According to DFT-HSE06, Cu<sub>2</sub>TiSe<sub>2</sub>Te (space group Imm2, no. 44) has an average volume per atom of 23.7 Å^3/atom. According to DFT-HSE06, BaSrAg<sub>2</sub>Au<sub>2</sub>Sn<sub>2</sub>Se<sub>8</sub> (space group P2, no. 3) (+1% biaxial strain in the (001) plane) has an average volume per atom of 29.1 Å^3/atom. At the optB88-vdW level, gamma-TeO<sub>2</sub> (+2.25% shear strain between [010] and [100]) (remark: doubtful) shows a m<sub>e</sub>* of 0.73 m₀. According to PET-OMat-S (machine-learned potential), Ti<sub>2</sub>NbCo<sub>6</sub>Ni<sub>3</sub> (space group R3m, no. 160) (+0.5% biaxial strain in the (11-20) plane) has an E(ε) − E(0) of 0.646 meV per atom and a ⟨σ<sub>∥</sub>⟩ (tension positive) of 1.744 GPa. According to DFT-r2SCAN, Sc<sub>4</sub>In<sub>3</sub>Ge (space group Pmm2, no. 25) has a ρ of 5.393 g/cm3, a mean nearest-neighbour distance of 2.861 Å, a lattice constant a of 4.047 Å, a lattice parameter b of 4.259 Å, a lattice constant c of 10.66 Å and a mean distance d<sub>avg</sub> of the 9 nearest atoms from the In site of 2.998 Å. According to PET-MAD-S 1.6 (machine-learned potential), ZrO2 (space group Pca21) (+4.5% shear strain between [010] and [100]) has an E(ε) − E(0) of 8.671 meV per atom and a shear stress of 5.372 GPa. At the MACE-MPA-0 (machine-learned potential) level, Mg<sub>3</sub>Rh<sub>4</sub>Ga (space group P4/mmm, no. 123) shows an average volume per atom of 14.9 Å^3/atom. According to MACE-MPA-0+D3(BJ) (machine-learned potential), AuInGeS4 (space group I-4) has an isotropic shear modulus μ (Hill approximation) of 7.93 GPa, a VRH-averaged elastic modulus E of 22.39 GPa, a second-order elastic constant C<sub>11</sub> of 54.07 GPa, a second-order elastic constant C<sub>12</sub> of 28.03 GPa, a second-order elastic constant C<sub>13</sub> of 42.96 GPa and a second-order elastic constant C<sub>33</sub> of 61.18 GPa. At the PBEsol+DMFT level, Fe<sub>3</sub>CoPtNi<sub>7</sub> (space group Pmmm, no. 47) (-1% biaxial strain in the (001) plane) shows a largest lasting magnetic moment of any d shell in the paramagnetic regime of 2.539 μB and a maximum short-time (τ = 0) d-shell moment of 2.756 μB. At the DFT-r2SCAN level, double perovskite LiLa<sub>2</sub>NbO<sub>6</sub> (-2.4% biaxial strain in the (001) plane) shows an E(ε) − E(0) of 8.704 meV per atom and a ⟨σ<sub>∥</sub>⟩ (tension positive) of -4.396 GPa. According to DFT-r2SCAN, Cr<sub>2</sub>B<sub>3</sub> (space group Cmcm, no. 63) (+2.4% shear strain between [100] and [001]) has a N(E) within ~0.2 eV of E<sub>F</sub> of 0.583 states/eV per atom, an E(ε) − E(0) of 3.284 meV per atom and a shear stress of 5.678 GPa. According to SCAN, Rb<sub>2</sub>SeI<sub>6</sub> (space group Fm-3m, no. 225) has a computed direct gap E<sub>g</sub>,dir of 1.196 eV. At the DFT-r2SCAN level, Cd<sub>5</sub>SSe<sub>3</sub>Te (space group R3m, no. 160) shows an average volume per atom of 23.5 Å^3/atom. According to DFT-HSE06, Cd<sub>2</sub>HgS<sub>2</sub>Te (space group Cm, no. 8) (at 3 GPa) has an average volume per atom of 27.2 Å^3/atom. At the DFT-r2SCAN level, AgC2N3 (space group Cmcm) shows a m<sub>e</sub>* of 0.44 m₀. According to DFT-r2SCAN, HgCdSeTe (space group Pmn2<sub>1</sub>, no. 31) has an average volume per atom of 32.1 Å^3/atom.